Simulation summary

* CaGeSiO5 in C2/c, vacant oxygen site, 8f position, fractional coordinates 0.19, 0.43, 0.91, synthesis conditions most favouring the defect: r²SCAN with HSE06 band edges formation energy with the Fermi level at midgap 1.39 eV
* cubic Mg3P2, carbon atom occupying a phosphorus lattice site, 8a site at x = 0, y = 0, z = 0, growth conditions giving the lowest defect formation energy: r²SCAN with HSE06 band edges (remark: further charges may be stable) formation energy with the Fermi level at midgap 1.62 eV
* Al2SiTe in I-42d, tellurium antisite on the silicon site, in the growth regime where the defect forms most readily: r²SCAN+rVV10 with HSE06 band edges (remark: further charges may be stable) formation energy with the Fermi level at midgap 0.61 eV
* Cu10Te4S13 in Cm, nickel atom occupying a copper lattice site, 2a site at x = 0, y = 0, z = 0, growth conditions giving the lowest defect formation energy: r²SCAN with HSE06 band edges (remark: further charges may be stable) formation energy with the Fermi level at midgap 0.93 eV
* ordered PbZr0.5Ti0.5O3 in R3m, interstitial hydrogen atom, in the growth regime where the defect forms most readily: r²SCAN with HSE06 band edges formation energy with the Fermi level at midgap 0.76 eV
* Si2ON2 in Cmc21, La on Si's site, in the growth that favours it most: r²SCAN with HSE06 band edges (remark: further charges may be stable) formation energy with the Fermi level at midgap 5.05 eV
* La3ZnGaSe7 in P63, N on Se's site, site 2b at 1/3 2/3 0.21, in the growth that favours it most: r²SCAN+rVV10 with HSE06 band edges formation energy with the Fermi level at midgap 1.86 eV
* wurtzite GaSb in P63mc, carbon atom occupying an antimony lattice site, in the growth regime where the defect forms most readily: r²SCAN+rVV10 with HSE06 band edges formation energy with the Fermi level at midgap 1.90 eV